Calculated properties

monoclinic ordered GaP₀.₆₂₅Sb₀.₃₇₅ (Pm, #6), neutral P antisite on the Ga site (PGa) (site 7 of 8), vs. pure elements, 32 atoms/cell
functional: PBEsol
formation energy: 1.47 eV

monoclinic ordered In₀.₇₅Ga₀.₂₅Te₀.₃₇₅Se₀.₃₇₅S₀.₂₅ (Cm, #8)
functional: MACE-MPA-0+D3(BJ) (machine-learned potential)
average volume per atom: 29.9 Å^3/atom

rhombohedral IrV₃Zr₂ (R3̄m, #166), Ta substituting for vanadium (Ta_{V}), substituted fraction x = 1/12
functional: PBEsol
ΔE_sub: 0.21 eV

tetragonal Cr₂WV (P4/mmm, #123), Bi substituting for W (Bi_{W}), substituted fraction x = 1/8
functional: OFR2
remark: doubtful: it includes the strain energy of another functional's geometry
ΔE_sub: 2.78 eV

rhombohedral TlLuS₂ (R3̄m, #166), (112̄0) facet, film 7.7 angstroms in thickness
functional: r²SCAN
computed band gap: 2.05 eV

tetragonal Tl₂PdBr₅Cl (I4mm, #107)
functional: r²SCAN
computed band gap: 0.59 eV

NbSi7N8O4 (P1), close pair
functional: r²SCAN
remark: doubtful: the cell isn't fully relaxed
pair interaction energy (negative = attractive): -0.982 eV

Nb3W3PtAl (R3)
functional: r²SCAN+rVV10
N(E) within ~0.4 eV of EF: 0.981 states/eV per atom

CuInS2 (R3m), (11-20) surface, 7.8 Å film
functional: N12-SX
computed minimum direct energy gap: 1.311 eV
experiment: bulk CuInS2 (chalcopyrite, I-42d): band gap = 1.43 eV

monoclinic TiHf₂Mg₃N₆ (C2/m, #12), neutral Mg antisite on the Hf site (MgHf), supercell of 36 atoms
functional: HSE06
computed largest Eg near the Fermi energy: 1.949 eV
computed HOMO-LUMO gap: 0.000 eV

tetragonal ordered Hf₀.₈Zr₀.₂C (I4/m, #87), (100) facet, film 14.6 angstroms in thickness
functional: HSE06
N(E) within ~0.2 eV of EF: 0.071 states/eV per atom

La3CuO6 (P2/m), (110) surface, 9.5 Å film
functional: PBEsol
VBM depth below vacuum: 5.20 eV

hexagonal ordered Ta₀.₅Nb₁.₅CN (P6̄m2, #187), (112̄0) facet, film 6.0 angstroms in thickness
functional: r²SCAN+SOC
remark: doubtful: it includes the strain energy of another functional's geometry
γ_surf: 3.03 J m-2

tetragonal Al₅CuNi₃Ir (P4mm, #99)
functional: HISS
computed band gap: 0.00 eV

rhombohedral SnLiBr₃ (R3c, #161), (112̄0) facet, film 7.2 angstroms in thickness
functional: HSE06
electron affinity χ: 2.89 eV

SnSi2Ge3 (P63mc), neutral Ge vacancy (next to 4 Si), 36-atom cell
functional: r²SCAN
average outward displacement of the defect's nearest neighbors: -0.628 angstrom
maximum atomic displacement in the host lattice: 2.200 angstrom

tetragonal LiFrPo (P4/nmm, #129), (100) facet, film 15.4 angstroms in thickness
functional: r²SCAN
computed band gap: 1.71 eV

monoclinic MnHfO₄ (P2/c, #13), N substituting for O (NO) (next to 2 Hf and 1 Mn), substituted fraction x = 1/16
functional: PBEsol
remark: not the ground state
computed largest Eg near the Fermi energy: 0.232 eV
computed HOMO-LUMO gap: 0.232 eV

Au₃Lu, (100)-oriented film, ≈7 Å thick, Au → Cu substitution at the outermost Au sites
functional: PBEsol
N(E) within ~0.2 eV of EF: 0.436 states/eV per atom

hexagonal Nb₂Zr₃Ge₃ (P6₃/mcm, #193), Ga substituting for Ge (GaGe), substituted fraction x = 1/12
functional: r²SCAN
ΔE_sub: 0.36 eV

rhombohedral Al₂Mo₅Ti (R3̄m, #166), Zn substituting for Al (ZnAl), substituted fraction x = 1/8
functional: PBEsol
ΔE_sub: 0.94 eV

CaIrSn (P31m), neutral Ir vacancy (next to 3 Ca and 6 Sn), 27-atom cell
functional: r²SCAN
N(E) within ~0.4 eV of EF: 0.538 states/eV per atom

tetragonal YCaSe₂ (P4/mmm, #123)
functional: r²SCAN-L
N(E) within ~0.4 eV of EF: 0.319 states/eV per atom

TaNbC2 (P31m)
functional: rMS-RPBEl
N(E) within ~0.4 eV of EF: 0.494 states/eV per atom